According to r2SCAN+rVV10, the ligand transfer F* + SiBr4 → Br* + SiFBr3, which hands Br to a top Al atom (originally bonded to 2 O and 2 F) on fluorinated α-Al2O3(0001), with 10.2 F per nm² (1.37 nm² cell) (remark: the starting site has a lower form) has a length of the new Br-Al bond in the product of 2.21 Å.
According to ωB97M-V//r2SCAN+rVV10, the etch step *TiBr3 + HBr(g) → *TiBr3-Br + H (on 1 O), where Br is shared with Ti (HBr splitting its H-Br bond; once the site has reacted with 3 HBr) on bare anatase TiO2(001) (1.28 nm² cell) (remark: not checked against measurements; a higher saddle may lie on the way; the saddle covers only a later part of the step; the surface is metastable, as it has a lower form) has an activation barrier (from an intermediate) of 1.23 eV and a transition-state energy (relative to the separated reactants) of 0.14 eV.
According to LC-ωPBE-D3(BJ)/SMD//B3LYP-D4, hydrolysis of Si-O in Si(OH)3-OH by water with NH3 assisting, in aqueous solution (associative pathway, 3 additional explicit waters, etchant concentration 1 mol/L) (remark: this method missed its lab check) has a Gibbs energy of the reactant complex relative to the separated reactants (25 °C) of 20.7 kJ/mol, a Gibbs energy of the first transition state relative to the separated reactants (Si-O forms, 25 °C) of 63.3 kJ/mol, a Gibbs energy of the first intermediate relative to the separated reactants (adduct, 25 °C) of 54.8 kJ/mol, a Gibbs energy of the second intermediate relative to the separated reactants (adduct, 25 °C) of 44.5 kJ/mol, a Gibbs energy of the third intermediate relative to the separated reactants (adduct, 25 °C) of 55.2 kJ/mol and a Gibbs energy of the fourth transition state relative to the separated reactants (Si-O breaks, 25 °C) of 65.3 kJ/mol.
At the LAK on r2SCAN geometries level, an H atom (neighbours Zn at 1.66 Å (which has 2 O), In at 1.79 Å (5 O); nearest O at 2.62 and 2.64 Å) at an O vacancy with one H 3.0 Å away (charge 0; as H on metal; the missing O was bonded to 2 In and 2 Zn; the metals nearest to the vacant site are In at 1.8 Å, Zn at 2.1 Å, Zn at 2.1 Å, Zn at 2.5 Å and Zn at 3.4 Å) in amorphous multicomponent oxide with In, Ga and Zn cations in a mole ratio of 2:1:3 (remark: not checked against measurements; a learned potential made the glass; the structure isn't a minimum in HSE06; this form is never the stable one in HSE06) shows an isotropic ¹H hyperfine coupling of 18.8 MHz, a principal ¹H hyperfine value (smallest in size) of 17.1 MHz, a principal ¹H hyperfine value (middle in size) of 17.6 MHz and a principal ¹H hyperfine value (largest in size) of 21.6 MHz.
At the r2SCAN level, near-interface C interstitial in nitrided SiO2/4H-SiC on the polar faces (1.2 Å into the amorphous SiO2 from interface 1, the Si face, (0001), of 4H-SiC against nitrided SiO2, bonded to 1 C + 1 H at charge +2, bonded to 1 C + 1 H + 2 Si at charge -2) (remark: one site in one model; shallow levels aren't counted; the defect moves or rebonds away from this site) shows a stable charge with the Fermi level at the VBM of 4H-SiC of 2 e and a stable charge with the Fermi level at the CBM of 4H-SiC of 0.00 e.
At the HSE06 level, Pt_Al in wurtzite AlN (charge +1, spin 1, about C3v symmetry, nucleus: Pt with 4 N at 2.03 to 2.05 Å, part of the defect and with the most spin) (remark: transition-metal guests' couplings missed their lab check; the orbital term is left out, and may be large) shows an axial ¹⁹⁵Pt hyperfine coupling b (A∥ = a + 2b) of -238 MHz.
According to RPBE on r2SCAN+rVV10 geometries, a shorted capacitor of wurtzite AlN (0001) on Pt(111) and under Ti-ended TiN(111) (8 cation planes thick, fcc Pt and rock-salt TiN strained to fit the film, abrupt single-domain model, polarized toward the top interface) (remark: the same calculation in HSE06 missed its lab check; an electrode reconstructed) has an electron barrier (interface that the polarization points away from) of 3.02 eV, an electron barrier (interface that the polarization points toward) of 2.23 eV, a hole barrier (interface that the polarization points away from) of 1.29 eV and a hole barrier (interface that the polarization points toward) of 2.08 eV.
According to PBEsol ΔSCF on r2SCAN geometries, Al on Ga's site next to Al on Ga's site in wurtzite GaN [P63mc] (charge 0, atom: N with 2 Al at 1.90 to 1.91 Å and 2 Ga at 1.96 Å, 1.9 Å from the defect) (remark: such values missed their lab check) has a core-level N 1s binding-energy shift (relative to the perfect crystal) of -0.17 eV.